With HSE06, we obtain for a (100) film of BaTiNiAs2 (about 12 Å thick) a computed energy band gap of 0.56 eV. With r2SCAN, we obtain for a neutral Ru vacancy (next to 4 Al and 4 Nb) in TiNb2Ru6Al3 in I4/mmm (24-atom cell) a DOS within ~0.4 eV of EF of 0.372 states/eV per atom. With HSE06, we obtain for Cd4Te2SSe in No. 8 a V/N of 31.1 Å^3/atom. Calculations on an Al_Ga center in Y2Ir3Ga in No. 166 (1 in 4) with HSE06 yield a DOS within ~0.4 eV of EF of 0.436 states/eV per atom. Calculations on the Ta2Cr (001) surface in No. 139 (19.3 Å film) with HSE06 yield a DOS within ~0.2 eV of EF of 0.647 states/eV per atom. Calculations on LaNi4In6 in No. 121 with r2SCAN yield a unit-cell edge length a of 6.724 angstrom, a c-axis lattice parameter of 9.520 angstrom, a mass density of 8.199 g/cc, an average nearest-neighbor distance of 2.642 angstrom and a shortest interatomic distance of 2.570 angstrom. Calculations on TiWCo4 in No. 187 with r2SCAN+rVV10 yield a DOS within ~0.4 eV of EF of 1.121 states/eV per atom, a spin polarisation in the vicinity of the Fermi level of -27.92 % and a largest local magnetic moment (spin contribution) of 1.768 Bohr magnetons. Calculations on Sc2ZrN2 in No. 166 with PET-OMat-S (machine-learned potential) yield an incompressibility of 126 GPa.